At the r2SCAN+rVV10 level, C10H8N2O2S (P-1) shows a computed band gap of 2.68 eV.
At the r2SCAN+rVV10 shifted to the HSE06 gap level, C2H5NO (R3c) shows an onset of direct absorption at 1 per μm of 6.91 eV, a computed onset above band gap of 0.30 eV, an onset of direct absorption at 10 per μm of 7.00 eV, a direct absorption at 589 nm of 0.00 per μm and an efficiency of an ideal solar cell 0.5 μm thick by direct absorption of 0.0 %.
According to r2SCAN+rVV10 shifted to the HSE06 gap, C10H6N8 (P21/c) has an onset of direct absorption at 1 per μm of 3.06 eV, a computed onset above band gap of 0.27 eV, an onset of direct absorption at 10 per μm of 4.17 eV, a direct absorption at 589 nm of 0.00 per μm and an efficiency of an ideal solar cell 0.5 μm thick by direct absorption of 4.4 %.
At the DFT-r2SCAN level, intermetallic TiNbRu2 (Fm-3m) shows a formation energy of -0.53 eV/atom.
At the r2SCAN+rVV10 level, SnBr4·5H2O (C2/c) shows a computed band gap of 2.81 eV.
According to DFT-r2SCAN, Cs2RbRuF6 (cesium rubidium ruthenium fluoride) (Fm-3m) has a mean Bader charge (Cs) of 0.93 e, a mean Bader charge (Rb) of 0.90 e, a mean Bader charge (Ru) of 1.78 e and a mean Bader charge (F) of -0.76 e.
At the DFT-r2SCAN level, ZrV4Ru5 (P4/mmm) shows a formation energy of -0.36 eV/atom.
According to DFT-HSE06, CoRu2O6 (cobalt ruthenium oxide) (Cmmm) has a sizes of the largest moments within atomic spheres (Co) of 2.56 μB, a sizes of the largest moments within atomic spheres (Ru) of 1.48 μB and a sizes of the largest moments within atomic spheres (O) of 0.14 μB.
According to DFT-r2SCAN, Ni8AlB2 (nickel aluminum boride) (C2/m) has an interband ε2 (3 eV) of 9.5 and an interband ε2 (5 eV) of 8.0.
According to DFT-r2SCAN, copper cobalt tin sulfide (I-42m) has a largest spin moment within a sphere of 2.25 μB.
At the DFT-r2SCAN level, Cs3Al2H9 (cesium aluminum hydride) (P63/mmc) shows an electron density of states mass of 0.83 m_e, an effective density of conduction states at 300 K of 1.9e+19 per cm³, a distance to the next conduction band of 0.00 eV, a hole mass of 3.7 m_e, a hole density of states mass of 6.5 m_e and an effective density of valence states at 300 K of 4.2e+20 per cm³.
According to DFT-r2SCAN, Nb15MoO40F (C2) has an electron mass (along b) of 0.59 m_e, an electron mass (at 6° from the normal to the bc plane) of 8.3 m_e and an electron mass (at 6° from c) of 14 m_e.
At the DFT-r2SCAN level, La3MgP2N6 (P-3m1) shows a mean Bader basin volume (La) of 19.4 Å³, a mean Bader basin volume (Mg) of 4.5 Å³, a mean Bader basin volume (P) of 11.8 Å³ and a mean Bader basin volume (N) of 14.5 Å³.
According to DFT-r2SCAN, intermetallic Y2Cu2Ga (C2/c) has a mean Bader charge (Y) of 1.56 e, a mean Bader charge (Cu) of -1.06 e and a mean Bader charge (Ga) of -0.99 e.
At the DFT-r2SCAN level, La2RhAuC (P4/mmm) shows a nearest neighbours (Rh–C) of 1.93 Å, a nearest neighbours (La–C) of 2.68 Å and a nearest neighbours (La–Au) of 3.30 Å.
According to DFT-r2SCAN, YCu2Zn2 (I4/mmm) has a volume of 16.6 Å³/atom.
At the r2SCAN+U level, ZnMnCr2O6 (zinc manganese chromium oxide) (R3) shows a bulk over shear modulus of 2.14, a longitudinal sound speed of 8.08 km/s, a transverse sound speed of 4.34 km/s, a mean sound speed of 4.84 km/s, a Debye temperature of 675 K and a minimum lattice thermal conductivity of 2.0 W/(m K).
According to DFT-r2SCAN, LaCuP (lanthanum copper phosphide) (P-6m2) has a site moments (La) of 0.20 μB.
At the r2SCAN+rVV10 shifted to the HSE06 gap level, Rb2AmBr6 (rubidium americium bromide) (C2/m) shows a refractive index at long wavelengths of 2.26, an electronic permittivity of 5.09, a refractive index at 589 nm of 1.62, a birefringence at long wavelengths of 0.457, a birefringence at 589 nm of 0.234 and an onset of direct absorption at 1 per μm of 1.16 eV.
According to DFT-r2SCAN, intermetallic Hf2ZrPd3 (Cmmm) has a log moment slope with log volume of 3.24 and a hydrostatic bulk modulus of 147 GPa.
At the r2SCAN+rVV10 level, C6H4Cl8N2P4 (P21/c) shows an electrons per atom (filled shells, C 2p) of 2.8, a band centre from the valence band top (filled shells, C 2p) of -4.54 eV, an electrons per atom (filled shells, H 1s) of 0.7, a band centre from the valence band top (filled shells, H 1s) of -5.62 eV, an electrons per atom (filled shells, P 3p) of 2.1 and a band centre from the valence band top (filled shells, P 3p) of -3.84 eV.
According to r2SCAN+rVV10, Ba2SrSnSe4 (barium strontium tin selenide) (P2/m) has a nearest neighbours (Sn–Se) of 3.11 Å, a nearest neighbours (Sr–Se) of 3.13 Å and a nearest neighbours (Ba–Se) of 3.25 Å.
According to DFT-r2SCAN, LiErSn (P63mc) has an interband ε2 (0.5 eV) of 15, an interband ε2 (0.75 eV) of 9.2, an interband ε2 (1 eV) of 14, an interband ε2 (1.25 eV) of 15, an interband ε2 (1.5 eV) of 19 and an interband ε2 (2 eV) of 24.
At the DFT-r2SCAN level, intermetallic Cu4Zn4Ga (I4/mmm) shows a nearest neighbours (Cu–Cu) of 2.57 Å, a nearest neighbours (Zn–Zn) of 2.58 Å and a nearest neighbours (Cu–Ga) of 2.63 Å.